First-principles data

Within HSE06 on r²SCAN geometries, V_P at the perfect screw dislocation core in InP (F-43m) (Burgers vector 1/2⟨110⟩, line along ⟨110⟩, core structure: glide set, reconstructed with a double period, one defect per 16.7 Å of line) (remark: the same calculation in r2SCAN missed its lab check in Si; may include the metastable core's own relaxation) is found to have a binding energy to the dislocation (positive if they attract, Fermi level 0.55 eV above the valence band) of 1.61 eV and a binding energy to the dislocation (positive if they attract, Fermi level 1.25 eV above the valence band) of 1.88 eV.
Interstitial Si at the Si core of the 90° Shockley partial in SiC (F-43m) (Burgers vector 1/6⟨112⟩, line along ⟨110⟩, glide plane (111), core structure: glide set, with the double-period reconstruction, one defect per 12.3 Å of line) was studied in HSE06 on r²SCAN geometries (remark: the same calculation in r2SCAN missed its lab check in Si; the core shifts or is rebuilt, so it depends on the defects' spacing; an electronic state is unsure), where its binding energy to the dislocation (positive if they attract, Fermi level 0.64 eV above the valence band) equals 2.79 eV and its binding energy to the dislocation (positive if they attract, Fermi level 2.23 eV above the valence band) equals 4.26 eV.